{"compound": "ordered Al₀.₂₅Ga₀.₇₅N", "space_group": "Pm3̄m", "method": "MS2", "formation energy referenced to the Fm3̄m phases of AlN and GaN [meV/atom]": 28.99}